Computed values

1. isolated neutral S–Ag atom pair, lowest electronic state found, positive if the Ag end is positive: scalar-relativistic r²SCAN permanent dipole moment (PDM) at R = 2 Å 3.77 D, permanent dipole moment (PDM) at R = 2.2 Å 4.12 D
2. isolated neutral Be–Cu atom pair, lowest electronic state found, positive if the Cu end is positive: scalar-relativistic r²SCAN permanent dipole moment (PDM) at R = 1.4 Å 0.73 D, permanent dipole moment (PDM) at R = 1.5 Å 0.77 D, permanent dipole moment (PDM) at R = 1.6 Å 0.79 D, permanent dipole moment (PDM) at R = 1.8 Å 0.73 D
3. gaseous NBr, name: nitrogen monobromide: ωB97M-V without VV10//ωB97X-D3(BJ) net dipole moment 1.36 D
4. gaseous quintet MoH2Cp(CO)(NO): ωB97X-D3(BJ) (remark: a species has a lower, rearranged form; a species is a high-lying quintet, not what would really form) net dipole moment 5.03 D
5. gaseous RuH2(Me-amd)2(CO), Me-amd: N,N'-dimethylacetamidinate: ωB97X-D3(BJ) (remark: a species has a lower, rearranged form) net dipole moment 4.53 D
6. gaseous ZnEt: PBE0-D3(BJ) magnitude of the dipole moment 0.60 D, E_HOMO -4.97 eV, calculated HOMO-LUMO separation 2.91 eV, E_ZPE 166.1 kJ mol⁻¹, standard-state entropy at 298 K 299 J/(mol K), harmonic ν̃ of the most intense IR band 1121 cm^-1
7. gaseous SiEt2Cl, name: chlorodiethylsilicon: ωB97M-V without VV10//ωB97X-D3(BJ) net dipole moment 2.11 D
8. gaseous AlHEt2: PBE0-D3(BJ) magnitude of the dipole moment 0.69 D, E_HOMO -7.09 eV, calculated HOMO-LUMO separation 6.18 eV, E_ZPE 354.6 kJ mol⁻¹, standard-state entropy at 298 K 377 J/(mol K), harmonic ν̃ of the most intense IR band 697 cm^-1
9. isolated neutral Li–Ru atom pair, lowest electronic state found, positive if the Ru end is positive: scalar-relativistic r²SCAN permanent dipole moment (PDM) at R = 0.35 Å 1.23 D, permanent dipole moment (PDM) at R = 0.4 Å 1.29 D, permanent dipole moment (PDM) at R = 0.45 Å 2.15 D, permanent dipole moment (PDM) at R = 0.5 Å 2.37 D, permanent dipole moment (PDM) at R = 0.6 Å 2.70 D, permanent dipole moment (PDM) at R = 0.7 Å 2.80 D
10. an isolated pair of neutral F and Kr atoms, lowest electronic state found, positive if the Kr end is positive: scalar-relativistic r²SCAN permanent dipole moment (PDM) at R = 0.45 Å -0.02 D, permanent dipole moment (PDM) at R = 0.5 Å -0.38 D, permanent dipole moment (PDM) at R = 0.6 Å 0.38 D, permanent dipole moment (PDM) at R = 0.7 Å 0.56 D, permanent dipole moment (PDM) at R = 0.8 Å 0.40 D, permanent dipole moment (PDM) at R = 0.9 Å 0.19 D
11. gaseous GaMe3(AsH3), name: (arsine)trimethylgallium: ωB97M-V without VV10//ωB97X-D3(BJ) net dipole moment 2.57 D
12. gaseous [La(iPr)3]2: PBE0-D3(BJ) magnitude of the dipole moment 0.60 D, E_HOMO -5.11 eV, calculated HOMO-LUMO separation 4.73 eV, E_ZPE 1435.1 kJ mol⁻¹, standard-state entropy at 298 K 865 J/(mol K), harmonic ν̃ of the most intense IR band 2986 cm^-1
13. gaseous InMe2(CH2SiMe3), name: dimethyl(trimethylsilylmethyl)indium: ωB97M-V without VV10//ωB97X-D3(BJ) net dipole moment 0.26 D
14. isolated neutral Co–Cu atom pair, lowest electronic state found, positive if the Cu end is positive: scalar-relativistic r²SCAN permanent dipole moment (PDM) at R = 0.25 Å -0.09 D, permanent dipole moment (PDM) at R = 0.3 Å -2.48 D, permanent dipole moment (PDM) at R = 0.35 Å -1.02 D, permanent dipole moment (PDM) at R = 0.4 Å -0.47 D, permanent dipole moment (PDM) at R = 0.45 Å -1.24 D, permanent dipole moment (PDM) at R = 0.5 Å -0.48 D
15. an isolated pair of neutral Ni and Rh atoms, lowest electronic state found, positive if the Rh end is positive: scalar-relativistic r²SCAN permanent dipole moment (PDM) at R = 1.3 Å 1.82 D, permanent dipole moment (PDM) at R = 1.4 Å 1.53 D, permanent dipole moment (PDM) at R = 1.5 Å 0.62 D, permanent dipole moment (PDM) at R = 1.6 Å 0.68 D, permanent dipole moment (PDM) at R = 1.8 Å 0.57 D, permanent dipole moment (PDM) at R = 2 Å 0.48 D
16. isolated neutral H–As atom pair, lowest electronic state found, positive if the As end is positive: scalar-relativistic r²SCAN permanent dipole moment (PDM) at R = 0.05 Å -0.35 D, permanent dipole moment (PDM) at R = 0.07 Å -0.38 D, permanent dipole moment (PDM) at R = 0.1 Å -0.32 D, permanent dipole moment (PDM) at R = 0.125 Å -0.29 D, permanent dipole moment (PDM) at R = 0.15 Å -0.30 D, permanent dipole moment (PDM) at R = 0.2 Å -0.37 D
17. gaseous SbMe2(NHMe), name: dimethyl(methylamido)antimony: ωB97M-V without VV10//ωB97X-D3(BJ) net dipole moment 0.85 D
18. gaseous [HfI4]2: PBE0-D3(BJ) magnitude of the dipole moment 1.36 D, E_HOMO -7.45 eV, calculated HOMO-LUMO separation 3.94 eV, E_ZPE 14.2 kJ mol⁻¹, standard-state entropy at 298 K 691 J/(mol K), harmonic ν̃ of the most intense IR band 200 cm^-1
19. isolated neutral Cl–Au atom pair, lowest electronic state found, positive if the Au end is positive: scalar-relativistic r²SCAN permanent dipole moment (PDM) at R = 0.7 Å -1.09 D, permanent dipole moment (PDM) at R = 0.8 Å -1.18 D, permanent dipole moment (PDM) at R = 0.9 Å 0.30 D, permanent dipole moment (PDM) at R = 1 Å 1.12 D, permanent dipole moment (PDM) at R = 1.1 Å 1.56 D, permanent dipole moment (PDM) at R = 1.2 Å 1.79 D
20. gaseous Sn(C8H4F13S)4 (C8H4F13S has SMILES FC(F)(F)C(F)(F)C(F)(F)C(F)(F)C(F)(F)C(F)(F)CC[S-]), from the crystal with space group C2/c, 2 formula units per primitive cell: rev-vdW-DF2 permanent electric dipole moment (μ) 3.50 D, average Sn–S bond length 2.435 Å
21. isolated neutral Ar–Nb atom pair, lowest electronic state found, positive if the Nb end is positive: scalar-relativistic r²SCAN permanent dipole moment (PDM) at R = 2 Å -1.36 D, permanent dipole moment (PDM) at R = 2.2 Å -1.51 D, permanent dipole moment (PDM) at R = 2.4 Å -1.55 D, permanent dipole moment (PDM) at R = 2.6 Å -1.49 D, permanent dipole moment (PDM) at R = 2.8 Å -1.33 D
22. gaseous SiH(OH)2, name: hydridodihydroxosilicon: ωB97M-V without VV10//ωB97X-D3(BJ) net dipole moment 1.78 D
23. gaseous ZrPh(OMe)3: PBE0-D3(BJ) magnitude of the dipole moment 2.18 D, E_HOMO -6.85 eV, calculated HOMO-LUMO separation 6.21 eV, E_ZPE 561.6 kJ mol⁻¹, standard-state entropy at 298 K 585 J/(mol K), harmonic ν̃ of the most intense IR band 1208 cm^-1
24. gaseous GeMeCl2, name: dichloro(methyl)germanium: ωB97M-V without VV10//ωB97X-D3(BJ) net dipole moment 2.79 D
25. gaseous Sc(dmamp)3, dmamp: 1-dimethylamino-2-methyl-2-propoxo: PBE0-D3(BJ) magnitude of the dipole moment 2.34 D, E_HOMO -6.35 eV, calculated HOMO-LUMO separation 6.06 eV, E_ZPE 1579.6 kJ mol⁻¹, standard-state entropy at 298 K 791 J/(mol K), harmonic ν̃ of the most intense IR band 2998 cm^-1
26. gaseous SCl: PBE0-D3(BJ) magnitude of the dipole moment 0.02 D, E_HOMO -7.04 eV, calculated HOMO-LUMO separation 2.58 eV, E_ZPE 3.6 kJ mol⁻¹, standard-state entropy at 298 K 236 J/(mol K), harmonic ν̃ of the most intense IR band 595 cm^-1
27. isolated neutral H–Cu atom pair, lowest electronic state found, positive if the Cu end is positive: scalar-relativistic r²SCAN permanent dipole moment (PDM) at R = 1.2 Å 2.08 D
28. isolated neutral Fe–Se atom pair, lowest electronic state found, positive if the Se end is positive: scalar-relativistic r²SCAN permanent dipole moment (PDM) at R = 2 Å -4.26 D
29. gaseous NbF3: PBE0-D3(BJ) (remark: a ground state's spin is unsure) magnitude of the dipole moment 1.10 D, E_HOMO -6.22 eV, calculated HOMO-LUMO separation 3.48 eV, E_ZPE 13.9 kJ mol⁻¹, standard-state entropy at 298 K 325 J/(mol K), harmonic ν̃ of the most intense IR band 710 cm^-1
30. gaseous BF(OH)2: PBE0-D3(BJ) magnitude of the dipole moment 1.85 D, E_HOMO -9.79 eV, calculated HOMO-LUMO separation 9.36 eV, E_ZPE 97.6 kJ mol⁻¹, standard-state entropy at 298 K 276 J/(mol K), harmonic ν̃ of the most intense IR band 1448 cm^-1
31. gaseous PtH(SiHCl2)(CH3)2: ωB97X-D3(BJ) (remark: a species has a lower, rearranged form) net dipole moment 1.50 D
32. gaseous Ga(CH2)(CH3)2: ωB97X-D3(BJ) net dipole moment 0.10 D